Calculated properties

Calculations on adsorbed CH3CH2CH on the silicon-terminated (210) surface of HfSi (indexed with b < c < a) with RPBE//rev-vdW-DF2 (remark: the same calculation in rev-vdW-DF2 missed its lab check) yield a formation energy (against CH4(g) and H2(g)) of 2.66 eV. With HSE06, we obtain for the H_{i}–H_{i} complex in theta-aluminum oxide (lowest-energy structure taken separately for each charge) (remark: the pair may not be bound; not checked against measurements) a transition level above valence band (+2/0) of 3.47 eV, a pressure coefficient of the transition level's height above the valence band (+2/0) of 2 meV/GPa and a pressure coefficient of the transition level's depth below the conduction band (+2/0) of 44 meV/GPa. With LDA, we obtain for zirconium-alloyed rutile TiO2 containing 1 Zr in place of Ti per 8 formula units (monodomain Cm phase, (110) film epitaxially constrained to the SnO2 lattice, ideal rutile frame with a ≤ b, fixed strain, T = 0 K) (remark: the same calculation in r2SCAN+rVV10 missed its lab check; functionals give different space groups; for one orientation of the dopants; the cell is polar, so this may be a frozen ferroelectric's response; undoped rutile TiO2 comes out much too soft) a lowest principal static permittivity of 69.9, a middle principal static permittivity of 95.5 and a highest principal static permittivity of 210. With r2SCAN, we obtain for a-In-Ga-Zn-O (In:Ga:Zn = 1:3:2) containing an H_i defect (hydroxyl form, q = +1, O bound to Zn/In at 1.97/2.11 Å, next-closest O to H 1.89 Å away) (remark: a learned potential made the glass; this method's wavenumbers just missed their lab check) a harmonic O-H stretch wavenumber of 3345 cm-1, a O-H bond length of 0.985 Å and a Bader charge of H of 0.62 e.